First-principles data

Q: What does SCAN+rVV10 give for Sn3PbO8 in Pm (+1% biaxial strain in the (001) plane)?
A: The calculated Eg is 0.73 eV.